crystal, space group, case, functional, remark, result
Mg2Zn2S3Se, P4/mmm, -, PET-OMat-S (machine-learned potential), -, volume 18.0 A^3/atom
YAgS2, #10, "(100) surface plane, t_film = 6.5 Å", HSE06, -, IP 5.50 eV
BaUSi2O8, #63, "neutral H interstitial (H_i), simulation box of 24 atoms", DD-r2SCANH, "doubtful: differences from other cells or methods may come from unequal k-meshes, smearings or other settings", highest spin magnetic moment among all atomic sites 0.683 Bohr magnetons
Ag2ZnSiO4, #82, -, MACE-MPA-0+D3(BJ) (machine-learned potential), -, heat of formation -1.56 eV per atom
Sc2ZrN3, #164, "Zr-site Pb (Pb_Zr), 1 out of 4", BEEF-vdW, -, N(E) within ~0.4 eV of E_F 0.189 states/eV per atom
hexagonal pentatitanium trisilicide, -, "Si-site Re (Re_Si), 1 out of 12", r2SCAN, -, lattice parameter a 7.461 Å; unit-cell parameter c 5.134 Å; average nearest-neighbor distance at the 11-coordinate dopant site 2.695 Å; change in average atomic volume 0.826 %
LaCu2P2, -, "(10-11) film, about 12 Å thick (on the ordered crystal's own axes), with Gd for the outermost La", HSE06, -, theoretical band gap 0.00 eV
Pd8Zn2Sb, #12, "(110) surface plane, t_film = 11.6 Å", optPBE-vdW, -, electron work function 4.82 eV